Calculated properties

Formula, Symmetry, Method, Remark, Result
NaCu3Se2, "P-3m1, #164", DFT (PBEsol), -, hole mass (harmonic mean over directions) 0.517 m_e; shear modulus (Hill average) 13.68 GPa; Young's modulus (Hill average) 34.78 GPa; elastic constant C11 53.19 GPa; elastic constant C12 22.33 GPa
Na2CdZn3AlGaTe8, "P1, #1", DFT-LDA, -, hole mass (harmonic mean over directions) 0.314 m_e
Rb2YBiTe4, "P2/m, #10", r2SCAN meta-GGA, doubtful, hole mass (harmonic mean over directions) 0.625 m_e
CsAlSe2, "C2/c, #15", r2SCAN meta-GGA, -, hole mass (harmonic mean over directions) 1.517 m_e
Sr2AgSb, "R-3m, #166", r2SCAN meta-GGA, doubtful: the gap is so narrow that the bands may be inverted, hole mass (harmonic mean over directions) 0.081 m_e
B5N3PAs, "Imm2, #44", revTPSS, doubtful, hole mass (harmonic mean over directions) 0.252 m_e
Pb2ZnS3, "Cmcm, #63", DFT (PBEsol), -, hole mass (harmonic mean over directions) 0.352 m_e
ScZnAsO, P4/nmm, r2SCAN meta-GGA, -, hole mass (harmonic mean over directions) 0.364 m_e
AlFeB2O6, R-3, HISS, not the ground state, hole mass (harmonic mean over directions) 1.115 m_e; shear modulus (Hill average) 132.9 GPa; Young's modulus (Hill average) 333.3 GPa; elastic constant C11 498.8 GPa; elastic constant C12 162.3 GPa; elastic constant C13 115.1 GPa
NaLi2P, R3m, DFT (PBEsol), doubtful, hole mass (harmonic mean over directions) 0.370 m_e
Na2YAgI6, "R3, #146", DFT (PBEsol), -, hole mass (harmonic mean over directions) 0.783 m_e; shear modulus (Hill average) 4.17 GPa; Young's modulus (Hill average) 11.13 GPa; elastic constant C11 22.33 GPa; elastic constant C12 11.90 GPa; elastic constant C13 7.93 GPa
YInF6, "Fm-3m, #225", r2SCAN meta-GGA, doubtful, hole mass (harmonic mean over directions) 3.970 m_e
MgCd2S3, "P3m1, #156", DFT-LDA, -, hole mass (harmonic mean over directions) 0.373 m_e
BeZnS2, Cm, DFT (PBEsol), -, hole mass (harmonic mean over directions) 0.472 m_e; shear modulus (Hill average) 47.24 GPa; Young's modulus (Hill average) 120.0 GPa; highest zone-centre vibration of the computed cell 567.2 cm⁻¹; Poisson's ratio (Hill average) 0.271; longitudinal speed of sound in a polycrystal 6.569 km/s
CaBi2O4, "R-3m, #166", rVV10, -, hole mass (harmonic mean over directions) 1.383 m_e; elastic constant C11 123.3 GPa; elastic constant C12 101.9 GPa; elastic constant C13 25.84 GPa; elastic constant C33 53.86 GPa
Li2GaO2F, "P-3m1, #164", r2SCAN meta-GGA, doubtful, hole mass (harmonic mean over directions) 1.389 m_e
vacancy-ordered double perovskite cesium zirconium bromide, -, rVV10, doubtful, hole mass (harmonic mean over directions) 1.142 m_e
Fr6H2Br3Cl, Cm, DFT (PBEsol), doubtful, hole mass (harmonic mean over directions) 5.562 m_e
Ca2TiO4, "Pbam, #55", vdW-DF3-opt1, -, hole mass (harmonic mean over directions) 1.225 m_e
magnesium scandium selenide (MgSc2Se4), "I-42m, #121", r2SCAN meta-GGA, -, hole mass (harmonic mean over directions) 1.814 m_e
ordered Ba0.5Sr0.5Te, "R3m, #160", r2SCAN meta-GGA, -, hole mass (harmonic mean over directions) 0.409 m_e
ordered Mg0.5Cd0.5O, "R3m, #160", LAK, doubtful, hole mass (harmonic mean over directions) 0.862 m_e
Rb6Au4BrCl, I4/mmm, r2SCAN meta-GGA, -, hole mass (harmonic mean over directions) 0.332 m_e
InAl4Sb5, Cm, OFR2, -, hole mass (harmonic mean over directions) 0.195 m_e
Cu2CdSiS2Se2, "C2, #5", DFT (PBEsol), -, hole mass (harmonic mean over directions) 0.331 m_e; shear modulus (Hill average) 28.10 GPa; Young's modulus (Hill average) 75.18 GPa; Poisson's ratio (Hill average) 0.338; longitudinal speed of sound in a polycrystal 4.776 km/s; transverse speed of sound in a polycrystal 2.363 km/s
SrCd3C4N8, "R-3m, #166", DFT (PBEsol), doubtful, hole mass (harmonic mean over directions) 0.757 m_e
Sr2ZnO3, Immm, r2SCAN+rVV10, -, hole mass (harmonic mean over directions) 1.672 m_e
MgSbO3, "R-3, #148", r2SCAN meta-GGA, -, hole mass (harmonic mean over directions) 1.933 m_e
Cd4S2SeTe, "P-4m2, #115", r2SCAN+D3(BJ)-ATM, -, hole mass (harmonic mean over directions) 0.290 m_e
LaSc3Se4O4, "C2, #5", HSE06 hybrid DFT, -, hole mass (harmonic mean over directions) 0.355 m_e
B3NP2, Imm2, mBJ, -, hole mass (harmonic mean over directions) 0.338 m_e
Al6P5As, "P3m1, #156", r2SCAN meta-GGA, -, hole mass (harmonic mean over directions) 0.411 m_e